Computed values

rev-vdW-DF2//r2SCAN+rVV10 run on amorphous Si₃N₄ with surface densities of 4.3 NH₂ and 4.3 NH per nm², reaction [C11H19O2]* + Ru(tmm)(CO)3 → [C11H19O2]Ru(tmm)(CO)2* + CO (Ru(tmm)(CO)3 = tricarbonyl(trimethylenemethane)ruthenium) at a full inhibitor layer of 2,2,6,6-tetramethyl-3,5-heptanedione (enol) (bound by Hthd + NH2* → C11H19O2* + NH3; 1.7 per nm²), surface cell area 1.16 nm² (remark: not checked against measurements; an unconfirmed saddle; its edge-sharing tetrahedra may be unusually reactive; one patch of a glass that a learned potential made; the slab has a lower form) finished: ETS − E(separated reactants) = 2.13 eV, Ea from the adsorbed state = 2.58 eV
rev-vdW-DF2 run on HN(CH3)2 adsorbed on Al-terminated γ-TiAl(110) (remark: this method missed its lab check on binding energies) finished: G_ads (harmonic), 10 Pa, 200 °C = 0.14 eV, G_ads (harmonic), 10 Pa, 300 °C = 0.39 eV, G_ads (harmonic), 10 Pa, 400 °C = 0.64 eV
transition-state theory on r2SCAN+rVV10 run on amorphous HfO₂ with 6.7 OH/nm², reaction MoCl5 → MoCl4* + Cl* at a full inhibitor layer of bis(dimethylamino)dimethylsilane (bound by SiMe2(NMe2)2 + H* → SiC4H12N* + C2H7N; 1.7 per nm²), 1.19 nm² supercell, gas pressure 10 Pa (remark: not checked against measurements; a higher saddle may lie on the way; a surface atom is drawn up, over an unknown barrier; an unconfirmed saddle; one patch of a glass that a learned potential made; the product can fall back, so it assumes a further step that takes 1 s; with estimated vibrations) finished: log10 of the net rate per site in s⁻¹ at 250 °C, ignoring competing reactions = 2.1, log10 of the net rate per site in s⁻¹ at 400 °C, ignoring competing reactions = 1.1, log10 of the net rate per site in s⁻¹ at 550 °C, ignoring competing reactions = -1.2
LAK ΔSCF on r2SCAN geometries run on InGaZnO₄ in the amorphous state, O atom (of a hydroxyl; neighbours Zn at 2.03 Å (which has 3 O), In at 2.26 Å (5 O), In at 2.27 Å (6 O); H at 0.987 Å; 0.99 Å from the defect) at an O vacancy holding two H (charge +2; as one H on metal and a hydroxyl; the missing O was bonded to 3 In and 1 Zn; nearest metals In at 1.8 Å, Zn at 2.0 Å, In at 2.4 Å, In at 2.6 Å and Ga at 3.5 Å) (remark: a learned potential made the glass; includes a lasting rearrangement of the glass; without the cell's charged background, about 0.2 eV higher per unit of positive charge) finished: core-electron binding energy shift ΔCEBE of O 1s from the O mean in the defect-free film = 2.04 eV
DFT (LDA) run on Pca2₁ ZrO₂ with 6.25% Bi on cation sites, compensated by vacancies on 1.56% of O sites, unstressed, one Zr₃₀Bi₂O₆₃ SQS, uniform polarization inversion, SA-type oxygen displacement across the cation planes, Pbcm structure on the path (remark: the same calculation in r2SCAN+rVV10 missed its lab check; real films switch at far lower fields) finished: intrinsic coercive field from the maximum slope of the switching path, forward = 15.3 MV/cm, ideal coercive field from the steepest point of the switching energy profile, backward = 13.6 MV/cm
DFT-HSE06 run on ordered Hf₀.₅Zr₀.₅O₂ (space group Pc), Al_Hf–Hᵢ center, ordered alloy, lowest-energy configuration for each charge state (remark: not checked against measurements) finished: defect relaxation volume for q = 0 = -0.8 Å^3, slope of the defect formation energy versus biaxial strain in the (001) plane (tensile positive) for charge state 0 = 34 meV/%, dE_f/dε (uniaxial stress ∥ [100], tensile ε > 0, q = 0) = -57 meV/%
r2SCAN+rVV10 run on amorphous phosphosilicate with a 1:8 phosphorus-to-silicon atom ratio (represented by Si₃₂P₄O₇₄), reaction P-O + H2 → P-H + H-O of one molecule with one P-O bond, after reaction at one typical site with bond length 1.57 Å, attacked P bound to 4 O, leaving O bound to 1 P and 1 Si with a bond angle of 153° (remark: the glass is a bond-switching model) finished: net Bader charge of the phosphorus atom under attack = 3.49 e, Bader effective charge of the departing O atom = -1.48 e, net Bader charge on the reacting molecule's attacking H = -0.49 e, Bader charge of the transferred hydrogen = 0.66 e
transition-state theory on r2SCAN+rVV10 (no better than guessing on published processes) run on bare W(110) versus amorphous Si₃N₄ with surface densities of 4.3 nm⁻² NH₂ and 4.3 nm⁻² NH, initial uptake of tetrakis(dimethylamido)hafnium after the inhibitor trichloro(propyl)silane (100 Pa; a full layer wherever it stays), gas-phase precursor at a pressure of 10 Pa (remark: this method missed its lab check on sticking probabilities; first steps on ideal surfaces, not a film's selectivity; one patch of a glass that a learned potential made; the limits are for a further step that takes 1 s or no time; the slab has a lower form; this approach missed its lab check on selectivity; uptake on Si3N4 is rough; uptake on W(110) is rough) finished: log10 uptake-rate ratio, W(110) over Si₃N₄, at 250 °C (lower bound) = 23.5, upper bound of log_10(r_W(110)/r_Si₃N₄), r = uptake rate, at 250 °C = 27.0
PBEsol on r2SCAN geometries run on single interstitial Zn atom in a-ZrO₂, mean over the most stable site of each cell (remark: not checked against measurements; a learned potential made the glass; charge or spin leaves the guest in some cells; a charge between them is left out, as it didn't stay on the guest) finished: (+2/0) level relative to the valence band maximum = 2.97 eV
DFT-PBEsol run on H_O in an amorphous-HfO₂ stack between W(110) electrodes carrying 6.2×10¹⁴ additional O per cm², distance to the outermost electrode plane 1.3 Å, interface 1, neighbours: 1 Hf, 2 W, sheet density 8.8×10¹³ cm⁻² (remark: one site in one model) finished: number of electrons transferred from the defect to the electrode (Bader) = 0.52, QTAIM atomic charge of H = -0.49 e
r2SCAN with spin–orbit coupling run on Pu2C3-type lanthanum sesquicarbide, cell and coordinates from the r²SCAN meta-GGA finished: average carrier speed at the Fermi level = 1.61 ×10⁵ m/s
DFT-HSE06 run on Pb₃Y (space group Pm3̄m), cell and coordinates from the r²SCAN meta-GGA finished: Sharvin conductance per unit area through the (001) plane = 0.760 ×10¹⁵ S/m², Sharvin conductance per unit area through the (110) plane = 0.736 ×10¹⁵ S/m², Sharvin conductance per unit area through the (111) plane = 0.736 ×10¹⁵ S/m²
one-shot HSE06 on r2SCAN+rVV10 orbitals and geometries run on 4-cation-layer unsupported (101) slab of anatase TiO₂ (space group I41/amd), 2×1 lateral supercell (A = 39 Å²), top and bottom surfaces each carrying 4 H₂O (remark: this method missed its lab check; some molecules are loosely bound and turn easily; sensitive to the arrangement of H; the k-mesh can miss a band edge) finished: IP (bulk VBM, average of both sides) = 8.31 eV
DFT-HSE06 run on substitutional N on the O site in amorphous Ga-Zn-O (Ga:Zn = 1:5), site: O, original coordination: 4 Zn (1.89, 1.94, 1.96, 2.19 Å) (remark: a learned potential made the glass; not checked against measurements, and a related check on crystals missed; the RPA puts such levels lower in energy; one site in one model) finished: (+1/-1) level's depth below the conduction band minimum = 0.88 eV
CCSD(T)//ωB97X-D3(BJ) run on gas-phase dissociative electron attachment e⁻ + Zr(NEt2) → Zr + NEt2⁻ (remark: not checked against measurements; a ground state's spin is unsure; an atom's spin-orbit lowering may be too small) finished: thermodynamic threshold (T = 0 K) = 2.87 eV
r2SCAN+rVV10 run on NO adsorbed on 4H-SiC(0001), with one OH on each top Si atom, coverage 1.02 per nm², intact (remark: an idealized termination) finished: surface deformation energy = 0.01 eV, deformation energy of the adsorbate = 0.00 eV, E_int between the deformed adsorbate and surface = -0.18 eV, nonlocal vdW term of the adsorption energy = -0.09 eV, ΔE_ZPE on adsorption = 0.02 eV, highest harmonic ν̃ of the adsorbate = 1949 cm-1